First-principles data

Crystal, Space group, System, Functional, Remark, Result
TiN, "Fm3̄m, cubic", "open-type step running in the [112̄] direction on the (111) facet with titanium termination, single-layer step from (153) vicinal with 4.5 Å wide terraces, unreconstructed, termination with the second-lowest edge energy (PBEsol, μ at midpoint of elemental limits), least-coordinated atom Ti, CN 2, stoichiometric, Ti with CN = 5 (r ≤ 2.53 Å)", DFT-PBEsol, -, z − z_bulk (z along the outward normal of the vicinal surface) -0.03 Å; mean signed deviation of bond lengths from their bulk values -0.1 %; occupied d-band center relative to the Fermi level -3.13 eV
the gas-phase oxidative addition Ru(cymene) + HF → RuH(cymene)F, -, cymene: p-cymene, ωB97M-V//ωB97X-D3(BJ) (ωB97X-V for some structures), -, "Eckart tunnelling correction κ (triplet path, highest transition state, 100 °C) 2; Eckart tunnelling correction κ (triplet path, highest transition state, 200 °C) 1.5; Eckart tunnelling correction κ (triplet path, highest transition state, 300 °C) 1.3; Eckart tunnelling correction κ (triplet path, highest transition state, 400 °C) 1.2"
"monolayer SnSiSSe in the SnS structure (Si, Se above, Sn, S below)", -, homogeneous polarization reversal with the lattice held fixed, r2SCAN+rVV10, "not checked against measurements; the gap closes away from the polar form, so it's sensitive to the k-mesh", activation barrier for polarization switching 538.82 meV per 4-atom cell
monoclinic Ga₂O₃, -, "Pd_Ga defect, charge -1, spin 1, on the Ga site with 6 O at a mean 2.00 Å, about Cs symmetry, nucleus: Ga with 4 O at 1.79 to 1.87 Å, 3.4 Å from the atom with the most spin, mean of 2 alike", r2SCAN on HSE06 geometries, -, CQ(⁶⁹Ga) 21.6 MHz; ∫(ρ↑ − ρ↓) dV over the atom's Voronoi cell 0.005 electrons
SiO₂ glass of ordinary density modelled by the bond-switching method, -, "reaction Si-O + HCl → Si-Cl + H-O of one molecule with one Si-O bond, representative scissile bond of 1.62 Å, attacked Si center 4-fold coordinated by O, departing O 2-fold by Si with a bond angle of 127°", r2SCAN on r2SCAN+rVV10 geometries, "barely checked against measurements; the glass is a bond-switching model; probably about 0.2 eV too low, to judge by coupled cluster on molecules; the highest of 2 saddles", relative TS energy ΔETS (w.r.t. the gas-phase reactant and guest-free glass) 2.19 eV; barrier height from the molecule's lowest-energy configuration adjacent to the bond 2.26 eV
atomic F coadsorbed with a pre-existing C adlayer (10.7 atoms nm⁻²) on Al-terminated Al₃Ti(110), -, lateral cell area: 1.4 nm², optB88-vdW//rev-vdW-DF2, the same calculation in rev-vdW-DF2 missed its lab check on clean surfaces; the surface itself rearranges; the layer rearranges into a lower form than its reference; the layer has a lower arrangement that the search missed; may include a further rebuilding of the surface, binding energy to the surface (negative if bound) -6.41 eV
amorphous indium zinc oxide with an atomic In:Zn ratio of 2:1, -, "O atom (bonded to 4 Zn; 3.02 Å from the defect) at two interstitial H from a split H2 (charge 0; as one H on metal and a hydroxyl; the metals nearest to either H are Zn at 1.6 Å, Zn at 1.7 Å, In at 2.6 Å, Zn at 2.6 Å and In at 2.6 Å)", LAK on r2SCAN geometries, such values missed their lab check; a learned potential made the glass, ¹⁷O quadrupole coupling C_Q (eQV_zz/h) 0.97 MHz
NbCl₅(a) → NbCl₄(a) + Cl(a) on Si-terminated NbSi₂(101̄2) predosed to a coverage of 16.9 Nb atoms/nm², -, lateral cell area: 1.53 nm², harmonic transition-state theory on rev-vdW-DF2, "this method missed its lab check on clean surfaces' barriers; the surface itself rearranges; the layer rearranges into a lower form than its reference; an adsorbed state may be short-lived; it may split as it lands; counts from the reactant's rearranged layer; the top may be too high, as its layer is in a higher form than the reactant's; the layer is metastable; only an estimate, as no saddle converged; may be too fast, as any rise to the separated fragments isn't counted", log10 of the forward rate constant in s⁻¹ at 200 °C 12.0; log10 of the forward rate constant in s⁻¹ at 300 °C 12.0; log10 of the forward rate constant in s⁻¹ at 400 °C 12.1
cyclo[C(CH₃)(O)CHCHCHCH]* → (MeCp)* + O* on the Pt(111) surface, -, -, optB88-vdW//rev-vdW-DF2, not checked against measurements, "reaction energy relative to isolated adsorbed species, without coadsorbate interactions -0.13 eV"
the gas-phase abstraction Si(CH3)4 + O → Si(CH2)(CH3)3 + OH, -, -, PBE0-D3(BJ)//ωB97X-D3(BJ), -, reaction enthalpy ΔHr (298 K) -11.1 kJ mol⁻¹
clean Rh(111) surface, -, "C atom (bonded to H, 2 C and Co; one of 5 alike) of intact adsorbed CoCp(CO)2, coverage 1.01 × 10¹⁴ cm⁻²", r2SCAN ΔSCF on r2SCAN+rVV10 geometries, "not checked against measurements; at best metastable, as a reacted form is lower", "initial-state part of the C 1s shift (relative to C bonded to H, 2 C and Co in gaseous CoCp(CO)2, after adding the adsorbate-free surface's work function) 0.93 eV"
CH2NCCH adsorbed on Al/Cu-terminated η2-CuAl(001) (axes b < c < a), -, -, optB88-vdW//rev-vdW-DF2, the same calculation in rev-vdW-DF2 missed its lab check on binding energies, "harmonic ΔG_ads at 200 °C, 10 Pa -2.15 eV; harmonic ΔG_ads at 300 °C, 10 Pa -1.85 eV; harmonic ΔG_ads at 400 °C, 10 Pa -1.56 eV"
N₂H₄* → NH₂NH* + H* on Cp-precovered Ir(111) (1.9 Cp/nm²), -, lateral cell area: 1.61 nm², RPBE//rev-vdW-DF2, the layer has a lower arrangement that the search missed; any barrier to entering the layer is left out, energy of the activated complex relative to the reactant in the gas phase 0.54 eV
second transition state in the aqueous cleavage of the Ge-Ge bond of GeH3-GeH3 (a cluster model of germanium) by NH2O⁻, -, "3 further explicit waters, etchant at 1 mol/L, direct path with no adduct; at this point: Ge-O forms and H transfer", ωB97M-V/SMD//B3LYP-D4, -, charge of the central Ge in Knizia's intrinsic atomic orbital scheme 0.78 e; intrinsic atomic orbital (IAO) charge of the departing germanium -0.06 e; Wiberg index for the partially formed Ge-O bond 0.29
(001)-oriented polar orthorhombic HfO₂ (space group Pca2_1) between short-circuited titanium-terminated TiN(111) electrodes, -, "10 cation planes thick, rock-salt TiN strained to fit the film, abrupt single-domain model, polarization counted from cubic fluorite, at the interface that the polarization points away from", r2SCAN+rVV10, not checked against measurements, "number of contacts from film O to electrode Ti, normalized by interface area 22.9 per nm²; shortest O(film)–Ti(electrode) distance 2.06 Å; average length of interfacial contacts between O atoms of the film and Ti atoms of the electrode 2.16 Å; number of contacts from film Hf to electrode Ti, normalized by interface area 28.0 per nm²; shortest Hf(film)–Ti(electrode) distance 2.92 Å; average length of interfacial contacts between Hf atoms of the film and Ti atoms of the electrode 3.45 Å"
Ag diffusion along the Cu(111)/β-Si₃N₄(0001) coincidence interface, -, "9:1 surface unit cells, twist angle 0°, in-plane strain in Si₃N₄ of -0.3% and -0.3%", RPBE, the same calculation in r2SCAN missed its lab check; an idealized interface, Q along [1̄01] (formation + migration) 1.40 eV; Q along [12̄1] (formation + migration) 1.40 eV